Simulation summary

Compound & Symmetry & Case & Theory & Mean radial displacement of the defect's first coordination shell (positive outward) [Å] & Maximum host-atom displacement [Å] \\
\hline
Al$_7$As$_4$Sb$_3$ & R3m & neutral As-on-Sb antisite defect (site 3 of 3), supercell of 42 atoms & GGA-PBEsol & -0.150 & 0.155 \\
Ge$_4$SSe$_2$Te & Pm & neutral Ge vacancy defect (next to 2 Se and 1 Te), supercell of 32 atoms & rVV10 & -0.077 & 0.499 \\
InAlN$_2$ & Cm & neutral N vacancy defect (site 1 of 6), supercell of 36 atoms & GGA-PBEsol & 0.033 & 0.625 \\
AlAsO$_4$ & I$\bar{4}$ & neutral As-on-Al antisite defect, supercell of 30 atoms & GGA-PBEsol & 0.030 & 0.731 \\
FePdSi$_4$ & R$\bar{3}$m & neutral Pd vacancy defect, supercell of 24 atoms & r²SCAN & -0.040 & 0.179 \\
Si4Ge3C & P-42m & neutral Ge vacancy (site 2 of 2), under -3% of biaxial strain in the (001) plane, 32-atom cell & GGA-PBEsol & -0.552 & 0.609 \\
HfTiSi$_4$ & F222 & neutral Ti vacancy defect, supercell of 36 atoms & GGA-PBEsol & -0.009 & 0.092 \\
CuZnO2 & Pmma & neutral Zn vacancy, 32-atom cell & GGA-PBEsol & 0.129 & 0.366 \\
Ta2VO6 & P42/mnm & neutral Ta-on-V antisite, 36-atom cell & GGA-PBE & -0.052 & 0.079 \\
Zr2S3Se & P3m1 & neutral S vacancy (site 2 of 3), 24-atom cell & PBE+D3(BJ) & 0.210 & 0.604 \\
Hg$_2$ZnTe$_3$ & C2 & neutral Zn-on-Hg antisite defect, supercell of 24 atoms & GGA-PBEsol & -0.189 & 0.217 \\
WMoSeTe$_3$ & P3m1 & neutral Mo-on-Te antisite defect (site 2 of 3), supercell of 24 atoms & rev-vdW-DF2 & -0.282 & 0.300 \\
Y$_3$Au$_3$Sb$_4$ & I$\bar{4}$3d & neutral Au-on-Sb antisite defect, supercell of 40 atoms & r²SCAN & 0.056 & 0.102 \\
CaIn$_2$ & P6$_3$/mmc & neutral Ca vacancy defect, supercell of 36 atoms & GGA-PBEsol & -0.065 & 0.132 \\
TiSn3O8 & Cmmm & neutral Sn vacancy (site 2 of 2), 24-atom cell & GGA-PBEsol & 0.146 & 0.201 \\
MoSeTe & P-6m2 & neutral Se-on-Mo antisite (next to 6 Se), 24-atom cell & PBE+D3(BJ) & 0.104 & 0.166 \\
TiMo$_3$N$_4$ & P$\bar{6}$m2 & neutral Mo vacancy defect (site 1 of 2), (0001)-oriented, in-plane biaxial strain of +1.5%, supercell size 32 atoms & GGA-PBE & 0.049 & 0.176 \\
Cd$_5$Sn & R32 & neutral Cd vacancy defect (next to 9 Cd and 3 Sn), supercell of 24 atoms & GGA-PBEsol & -0.063 & 0.091 \\
SnC & P6$_3$mc & neutral C vacancy defect (site 1 of 2), supercell of 32 atoms & GGA-PBEsol & -0.051 & 0.105 \\
NbWS$_2$Se$_2$ & P3m1 & neutral S-on-W antisite defect, supercell of 24 atoms & PBE+D3(BJ) & 0.087 & 0.177 \\
MgZnO2 & R-3m & neutral Mg-on-Zn antisite, 28-atom cell & DFT-LDA & -0.022 & 0.023 \\
Ge3Si3N8 & Imm2 & neutral Si vacancy (4-fold site), 28-atom cell & GGA-PBE & 0.347 & 0.468 \\
Cs$_2$NaCl$_3$ & P$\bar{3}$m1 & neutral Na vacancy defect, supercell of 24 atoms & GGA-PBEsol & 0.208 & 0.231 \\
MnZnF4 & Cmmm & neutral F vacancy (next to 2 Mn and 1 Zn), 24-atom cell & GGA-PBE & -0.400 & 0.876 \\